First-principles data

bilayer with BiITe on top of WSSe by r²SCAN+rVV10 with HSE06 band edges -> conduction band offset E$_{c}$(BiITe) − E$_{c}$(WSSe) -1.29 eV
bilayer with Sb$_{2}$Te$_{2}$Se on top of WS$_{2}$ by r²SCAN+rVV10 with HSE06 band edges -> conduction band offset E$_{c}$(Sb$_{2}$Te$_{2}$Se) − E$_{c}$(WS$_{2}$) -0.644 eV
HfNBr on PbI2 by r²SCAN+rVV10 with HSE06 band edges -> conduction band offset E$_{c}$(HfNBr) − E$_{c}$(PbI$_{2}$) 0.229 eV
bilayer with ZrSeS on top of W$_{0.5}$Mo$_{0.5}$S$_{2}$ by r²SCAN+rVV10 with HSE06 band edges -> conduction band offset E$_{c}$(ZrSeS) − E$_{c}$(W0.5Mo0.5S2) -0.823 eV
bilayer with W$_{0.5}$Mo$_{0.5}$Te$_{2}$ on top of ZrS$_{2}$ by r²SCAN+rVV10 with HSE06 band edges (remark: unreliable, as it has next to no gap) -> conduction band offset E$_{c}$(W0.5Mo0.5Te2) − E$_{c}$(ZrS2) 1.18 eV
bilayer with WSTe on top of MoTe$_{2}$ by r²SCAN+rVV10 with HSE06 band edges -> conduction band offset E$_{c}$(WSTe) − E$_{c}$(MoTe$_{2}$) 0.694 eV
bilayer with Ca(OH)$_{2}$ on top of SbI$_{3}$ by r²SCAN+rVV10 with HSE06 band edges -> conduction band offset E$_{c}$(Ca(OH)$_{2}$) − E$_{c}$(SbI$_{3}$) 3.03 eV
MoTeS on HfS2 by r²SCAN+rVV10 with HSE06 band edges -> conduction band offset E$_{c}$(MoTeS) − E$_{c}$(HfS$_{2}$) 0.112 eV
BiOCl on HgI2 by r²SCAN+rVV10 with HSE06 band edges -> conduction band offset E$_{c}$(BiOCl) − E$_{c}$(HgI$_{2}$) -0.757 eV
MoTe2 on BiClTe by r²SCAN+rVV10 with HSE06 band edges -> conduction band offset E$_{c}$(MoTe$_{2}$) − E$_{c}$(BiClTe) 0.707 eV
WSe2 on PbI2 by r²SCAN+rVV10 with HSE06 band edges -> conduction band offset E$_{c}$(WSe$_{2}$) − E$_{c}$(PbI$_{2}$) 0.737 eV
bilayer with CaFI on top of HfSSe by r²SCAN+rVV10 with HSE06 band edges -> conduction band offset E$_{c}$(CaFI) − E$_{c}$(HfSSe) 3.02 eV
bilayer with MgBr$_{2}$ on top of ZrSeS by r²SCAN+rVV10 with HSE06 band edges -> conduction band offset E$_{c}$(MgBr$_{2}$) − E$_{c}$(ZrSeS) 2.75 eV
BiOCl on ZrS2 by r²SCAN+rVV10 with HSE06 band edges -> conduction band offset E$_{c}$(BiOCl) − E$_{c}$(ZrS$_{2}$) 0.356 eV
bilayer with Mg(OH)$_{2}$ on top of PtSe$_{2}$ by r²SCAN+rVV10 with HSE06 band edges -> conduction band offset E$_{c}$(Mg(OH)$_{2}$) − E$_{c}$(PtSe$_{2}$) 2.98 eV
bilayer with CaI$_{2}$ on top of Bi$_{2}$Te$_{2}$Se by r²SCAN+rVV10 with HSE06 band edges -> conduction band offset E$_{c}$(CaI$_{2}$) − E$_{c}$(Bi$_{2}$Te$_{2}$Se) 2.52 eV